Crystal; Symmetry; Case; Method; Remark; Result
hexagonal Ba₂Ga₃Si; P6/mmm, #191; biaxially strained by -2% in the (112̄0) plane; optPBE-vdW; -; "D(E) averaged from about 0.4 eV below to about 0.4 eV above E_F 0.495 states/eV per atom; strain energy 6.975 meV atom⁻¹; avg. in-plane stress (+ = tension) -2.029 GPa"
tetragonal YSnAs₂; P4/mmm, #123; -; OFR2; doubtful; D(E) averaged from about 0.4 eV below to about 0.4 eV above E_F 0.329 states/eV per atom
hexagonal AlRh₆Si₄; P6̄m2, #187; -; DFT (r2SCAN); -; D(E) averaged from about 0.4 eV below to about 0.4 eV above E_F 0.370 states/eV per atom
tetragonal CoNiGa₂; P4/mmm, #123; -; r²SCAN+rVV10; -; "D(E) averaged from about 0.4 eV below to about 0.4 eV above E_F 0.305 states/eV per atom; spin polarisation near the Fermi level 8.16 %; maximum atom-resolved spin moment 1.098 μ_B"
tetragonal YAu₂In; I4/mmm, #139; -; TM; -; D(E) averaged from about 0.4 eV below to about 0.4 eV above E_F 0.389 states/eV per atom
GeSi5C5Sn; P3m1; -; GFN1-xTB (tight binding); -; D(E) averaged from about 0.4 eV below to about 0.4 eV above E_F 0.080 states/eV per atom
CrRu2Pb; R-3m; on the lattice of CrRu2Sn; DFT-PBEsol; -; "D(E) averaged from about 0.4 eV below to about 0.4 eV above E_F 0.518 states/eV per atom; highest phonon frequency at q = 0 for the cell used in the calculation 235.3 cm-1; maximum atom-resolved spin moment 2.349 μ_B"
orthorhombic Ba₂Co₃IrAs₄; C222, #21; -; DFT (r2SCAN); -; "D(E) averaged from about 0.4 eV below to about 0.4 eV above E_F 0.575 states/eV per atom; spin polarisation near the Fermi level 18.29 %; highest phonon frequency at q = 0 for the cell used in the calculation 285.3 cm-1; maximum atom-resolved spin moment 0.872 μ_B"
Ni5PdB6; Cm; -; hybrid DFT (HSE06); -; D(E) averaged from about 0.4 eV below to about 0.4 eV above E_F 0.149 states/eV per atom
NbPtS3Se; Pm; -; rev-vdW-DF2; -; D(E) averaged from about 0.4 eV below to about 0.4 eV above E_F 0.422 states/eV per atom
tetragonal SrRu₂SiGe; I4mm, #107; -; hybrid DFT (HSE06); -; "D(E) averaged from about 0.4 eV below to about 0.4 eV above E_F 0.215 states/eV per atom; highest phonon frequency at q = 0 for the cell used in the calculation 410.5 cm-1; ΔH_mix relative to SrRu₂Ge₂ (I4/mmm) and SrRu₂Si₂ (I4/mmm) -3.079 meV atom⁻¹"
rhombohedral VSe₂; R3̄m, #166; -; r²SCAN+D3(BJ); -; "D(E) averaged from about 0.4 eV below to about 0.4 eV above E_F 0.589 states/eV per atom; spin polarisation near the Fermi level 76.90 %; maximum atom-resolved spin moment 1.289 μ_B"
monoclinic Sc₆As₂PSe₃; C2/m, #12; -; SG4; -; "D(E) averaged from about 0.4 eV below to about 0.4 eV above E_F 0.388 states/eV per atom; ΔH_mix relative to Sc₂AsSe (P4/mmm) and Sc₂PSe (P4/mmm) -1.458 meV atom⁻¹"
tetragonal RhZr₂; I4/mcm, #140; -; MS-PBEl; -; D(E) averaged from about 0.4 eV below to about 0.4 eV above E_F 1.192 states/eV per atom
tetragonal Nb₄VCrMn₆; I4/mmm, #139; -; GAM; -; D(E) averaged from about 0.4 eV below to about 0.4 eV above E_F 0.933 states/eV per atom
trigonal Ga₂B₄As₃N₃; P3m1, #156; -; DFT (r2SCAN); -; D(E) averaged from about 0.4 eV below to about 0.4 eV above E_F 0.138 states/eV per atom
orthorhombic ScAlRh₂; Immm, #71; -; DFT (LDA); -; D(E) averaged from about 0.4 eV below to about 0.4 eV above E_F 0.232 states/eV per atom
In4SnPb3; C222; -; AM05; -; "D(E) averaged from about 0.4 eV below to about 0.4 eV above E_F 0.486 states/eV per atom; ΔH_mix relative to InSn (I41/amd) and InPb (I41/amd) 2.417 meV atom⁻¹"
orthorhombic NbC; Amm2, #38; -; DFT-PBEsol; -; "D(E) averaged from about 0.4 eV below to about 0.4 eV above E_F 0.750 states/eV per atom; highest phonon frequency at q = 0 for the cell used in the calculation 554.7 cm-1"
monoclinic Lu₅ScBi₃Te₃; Cm, #8; -; DFT (r2SCAN); -; "D(E) averaged from about 0.4 eV below to about 0.4 eV above E_F 0.451 states/eV per atom; highest phonon frequency at q = 0 for the cell used in the calculation 171.0 cm-1; ΔH_mix relative to Sc₂BiTe (R3̄m) and Lu₂BiTe (R3̄m) -0.990 meV atom⁻¹"
Y3Sb2Se; C2/m; -; DFT-PBEsol; -; D(E) averaged from about 0.4 eV below to about 0.4 eV above E_F 0.317 states/eV per atom
orthorhombic FeC₂; Cmmm, #65; at the lattice parameters of FeB₂; DFT (r2SCAN); -; "D(E) averaged from about 0.4 eV below to about 0.4 eV above E_F 0.347 states/eV per atom; spin polarisation near the Fermi level -67.83 %; maximum atom-resolved spin moment 2.063 μ_B"
ZrTiNb4Mo6; C2/m; -; DFT-PBEsol; -; D(E) averaged from about 0.4 eV below to about 0.4 eV above E_F 0.960 states/eV per atom
B2 RuZr; Pm3̄m, #221; -; TM; -; D(E) averaged from about 0.4 eV below to about 0.4 eV above E_F 0.340 states/eV per atom
tetragonal Rh₃Pt₃Au₂Zn₄; I4/mmm, #139; under uniaxial strain of -2.4% in the [001] direction, other dimensions fixed; hybrid DFT (HSE06); -; "D(E) averaged from about 0.4 eV below to about 0.4 eV above E_F 0.442 states/eV per atom; strain energy 6.129 meV atom⁻¹; uniaxial stress σ (positive in tension) -5.558 GPa"
triclinic Mg₃Hf₄Zr₂N₃; P1̄, #2; -; HISS; -; D(E) averaged from about 0.4 eV below to about 0.4 eV above E_F 0.361 states/eV per atom
monoclinic Ca₂MgY₃Te₃Se₃; Cm, #8; -; DFT (r2SCAN); -; "D(E) averaged from about 0.4 eV below to about 0.4 eV above E_F 0.425 states/eV per atom; highest phonon frequency at q = 0 for the cell used in the calculation 202.4 cm-1; ΔH_mix relative to CaYTeSe (R3m) and MgYTeSe (R3m) 9.250 meV atom⁻¹"
tetragonal WNi₄; I4/m, #87; -; rMS-RPBEl; -; D(E) averaged from about 0.4 eV below to about 0.4 eV above E_F 1.017 states/eV per atom
Pt3AuZn2; P4/mmm; -; DFT-PBEsol; -; D(E) averaged from about 0.4 eV below to about 0.4 eV above E_F 0.331 states/eV per atom
Hf2ZrCo3Ni3Ga3; Imm2; -; DFT (r2SCAN); -; "D(E) averaged from about 0.4 eV below to about 0.4 eV above E_F 0.268 states/eV per atom; spin polarisation near the Fermi level 31.48 %; maximum atom-resolved spin moment 1.499 μ_B"
trigonal Hf₂Ta₃MoC₆; P3̄m1, #164; -; DFT (r2SCAN); -; D(E) averaged from about 0.4 eV below to about 0.4 eV above E_F 0.319 states/eV per atom
monoclinic Ti₃GeTe₈; P2, #3; -; optB86b-vdW; -; D(E) averaged from about 0.4 eV below to about 0.4 eV above E_F 0.646 states/eV per atom